DFT results

Task: estimate the DFT (PBE) result for zinc-blende Si₀.₅Ge₀.₅.
Answer: shear modulus (Hill average) 55.96 GPa, Young's modulus (Hill average) 134.0 GPa, elastic constant C11 130.2 GPa, elastic constant C12 45.63 GPa and elastic constant C44 67.53 GPa